DFT results

Formula & Case & Functional & Remark & Result \\
\hline
bond-breaking step that turns adsorbed CH$_{3}$C(O)CHC(CH$_{2}$)O into adsorbed CH$_{3}$C(O)CHCCH$_{2}$ plus oxygen adatom on Al/Sc-terminated Al$_{3}$Sc(111) & - & harmonic transition-state theory on RPBE//rev-vdW-DF2 & - & log10 of the forward rate constant in s⁻¹ (200 °C) 5.1; log10 of the forward rate constant in s⁻¹ (300 °C) 6.3; log10 of the forward rate constant in s⁻¹ (400 °C) 7.2; log10 of the backward rate constant in s⁻¹ (300 °C, per site at unit coverages) -5.2 \\
the reaction SiBr* → Br* + Si* on Mo(110) precovered with 14.3 Si per nm² & 1.12 nm² cell & harmonic transition-state theory on RPBE//rev-vdW-DF2 & the surface itself rearranges; a lower path, on which other bonds change too, may exist & log10 of the forward rate constant in s⁻¹ (200 °C) 2.7; log10 of the forward rate constant in s⁻¹ (300 °C) 4.5; log10 of the forward rate constant in s⁻¹ (400 °C) 5.7 \\